Simulation summary

Mo2SiS6 (space group Aem2, no. 39) by r²SCAN+rVV10 => ΔHf -0.88 eV/atom
CdCsBrCl2 (space group P4/mmm, no. 123) by r²SCAN+rVV10 => ΔHf -1.73 eV/atom
CoVTa2 (space group Amm2, no. 38) by r2SCAN => ΔHf -0.11 eV/atom
Ni3Ca4C5 (space group C2/m, no. 12) by r2SCAN => ΔHf 0.07 eV/atom